{"compound": "V6CrSi", "space_group": "#200", "method": "r2SCAN meta-GGA", "states at the Fermi level [per eV per atom]": 0.53}
{"compound": "IrOF2", "space_group": "Pca21", "method": "r2SCAN+rVV10", "states at the Fermi level [per eV per atom]": 0.37}
{"compound": "Ca2AgAu2", "space_group": "#71", "method": "r2SCAN meta-GGA", "states at the Fermi level [per eV per atom]": 0.41}
{"compound": "Ti3GaC", "space_group": "C2/m", "method": "r2SCAN meta-GGA", "states at the Fermi level [per eV per atom]": 0.67}
{"compound": "Rb3CoAg2H9", "space_group": "R-3m", "method": "r2SCAN meta-GGA", "states at the Fermi level [per eV per atom]": 0.19}
{"compound": "Zr4WC5", "space_group": "#166", "method": "r2SCAN meta-GGA", "states at the Fermi level [per eV per atom]": 0.24}
{"compound": "La2Pd3Ag6", "space_group": "#189", "method": "r2SCAN meta-GGA", "states at the Fermi level [per eV per atom]": 0.38}
{"compound": "Ni7AlAs2", "space_group": "#139", "method": "r2SCAN meta-GGA", "states at the Fermi level [per eV per atom]": 0.34}
{"compound": "CaY2Pd4Ga2", "space_group": "#12", "method": "r2SCAN meta-GGA", "states at the Fermi level [per eV per atom]": 0.51}
{"compound": "Mg4Rh7Ge6", "space_group": "Im-3m", "method": "r2SCAN meta-GGA", "states at the Fermi level [per eV per atom]": 0.42}
{"compound": "SrCu5Ga2", "space_group": "Immm", "method": "r2SCAN meta-GGA", "states at the Fermi level [per eV per atom]": 0.39}
{"compound": "DyNi9In2", "space_group": "P4/mbm", "method": "r2SCAN meta-GGA", "states at the Fermi level [per eV per atom]": 0.77}
{"compound": "SrLa4Te5", "space_group": "#12", "method": "r2SCAN+rVV10", "states at the Fermi level [per eV per atom]": 0.55}
{"compound": "Gd2In", "space_group": "#194", "method": "r2SCAN meta-GGA", "states at the Fermi level [per eV per atom]": 0.85}
{"compound": "Mg14BiSb", "space_group": "P-6m2", "method": "r2SCAN meta-GGA", "states at the Fermi level [per eV per atom]": 0.33}
{"compound": "ordered Ba0.5Sr0.5RhGe", "space_group": "#99", "method": "r2SCAN+rVV10", "states at the Fermi level [per eV per atom]": 0.51}